Calculated properties

cubic Si7C (#215), free holes | r2SCAN + spin-orbit coupling (remark: The undoped crystal's own electrons and holes change the coefficient by 10 μV/K or more up to 10²⁰ per cm³ at 300 K, up to 10²⁰ at 600 K and up to 10²⁰ at 900 K, and the second set's often at heavier doping and lower temperature too. Those values hang on the overlap, and on giving electrons and holes the same relaxation time. r2SCAN can close a real gap. HSE06 gives these bands a gap of 0.20 eV) | Seebeck coefficient (1e+18 cm⁻³ doping, 900 K): 54 uV/K | Seebeck coefficient (1e+19 cm⁻³ doping, 900 K): 60 uV/K | Seebeck coefficient (1e+20 cm⁻³ doping, 900 K): 102 uV/K | Seebeck coefficient (1e+21 cm⁻³ doping, 900 K): 110 uV/K
rhombohedral CuCoO3 (#148) | DFT-HSE06 | electronic dielectric constant: 11.2 | refractive index: 3.35 | optical birefringence: 0.041 | reflectance R (hν < Eg): 0.292 | electronic polarizability: 8.28 Å³ per formula unit
Co-1212 (Sr2YCu2CoO7) | r2SCAN+U and HSE06 | maximum longitudinal piezoelectric modulus e: 0.46 C/m² | maximum longitudinal piezoelectric strain constant: 2.4 pC/N | largest shear component of the piezoelectric strain tensor: 4.6 pC/N | abs(dh): 0.0 pC/N | effective g33 along the optimum direction: 16.7 mV m/N | maximum piezoelectric coupling k² for the thickness mode: 0.6 %
trigonal SrAg2S2 (#164), free holes | HSE06 + spin-orbit coupling | Seebeck coefficient (1e+18 cm⁻³ doping, 300 K): 591 uV/K | Seebeck coefficient (1e+19 cm⁻³ doping, 300 K): 396 uV/K | Seebeck coefficient (1e+20 cm⁻³ doping, 300 K): 221 uV/K | Seebeck coefficient (1e+21 cm⁻³ doping, 300 K): 83 uV/K
Sb2TeS2 (R3m), electrons | HSE06 + spin-orbit coupling | peak τ-scaled power factor σS²/τ at 300 K under the constraint abs(S) ≥ 100 μV K⁻¹: 2.9 ×10¹⁰ W/(m K² s) | peak τ-scaled power factor σS²/τ at 600 K under the constraint abs(S) ≥ 100 μV K⁻¹: 8.5 ×10¹⁰ W/(m K² s)
cubic Rb2NiF6 (#225) | r2SCAN+U | one-dimensional rms displacement of Rb atoms at 298 K: 0.141 angstrom | one-dimensional rms displacement of Ni atoms at 298 K: 0.119 angstrom | one-dimensional rms displacement of F atoms at 298 K: 0.150 angstrom
monoclinic CH2HgN5 (#14) | r2SCAN+rVV10 | mean Hg on-site force constant: 134 N/m | mean C on-site force constant: 878 N/m | mean N on-site force constant: 633 N/m | mean H on-site force constant: 261 N/m
monoclinic ZnC2O4N4H6 (#7) | r2SCAN+rVV10 | one-dimensional rms displacement of Zn atoms at 0 K: 0.049 angstrom | one-dimensional rms displacement of C atoms at 0 K: 0.057 angstrom | one-dimensional rms displacement of O atoms at 0 K: 0.068 angstrom | one-dimensional rms displacement of N atoms at 0 K: 0.065 angstrom | one-dimensional rms displacement of H atoms at 0 K: 0.133 angstrom